Computed values

formula, symmetry, system, functional, remark, result
dissociation of adsorbed SiH3Cl into SiH2Cl* and H* on Si-terminated NbSi2(10-12) bearing 7.8 CH3 per nm², -, simulation cell of 1.53 nm² in the surface plane, harmonic transition-state theory on RPBE//rev-vdW-DF2, "the surface itself rearranges; the layer rearranges into a higher form than its reference, and a lower one may exist; may include a further rebuilding of the surface; any barrier to entering the layer is left out", "log10 of the reaction probability per collision from the gas (300 °C, if the layer doesn't block it) -10.3"
SiO2(101) (α-cristobalite) with 4.9 F nm⁻², -, "ligand transfer F* + TiBr4 → Br* + TiFBr3, which hands Br to a top Si atom (originally bonded to 3 O and 1 F), lateral cell area of 1.63 nm²", ωB97M-V//r²SCAN+rVV10, not checked against measurements, "adsorption energy before reaction (negative if bound) -0.40 eV; reaction energy (from the separated reactants to the separated products) 0.35 eV; reaction energy (from the separated reactants to the adsorbed products, before desorption) -0.13 eV; desorption energy of the gaseous product 0.48 eV"
H-terminated Si(110) (one H per surface Si atom), -, "etch step (*Si)(*SiH)SiH2 → the surface without it + SiH2(g) (SiH2 leaving; once the site has reacted with 1 H2), periodic slab with a lateral area of 1.25 nm²", r²SCAN+rVV10, -, zero-point correction to the reaction energy (to the separated products) -0.19 eV
HZO, "Pc, monoclinic", "Si at the Hf position, N↑ − N↓ equivalent to 0 μB at q = 0 and 1 μB at q = -1, higher-lying local minimum at q = 0", DD-r²SCAN, such values missed their lab check, vertical photoionization energy (electron release from charge -1) 3.35 eV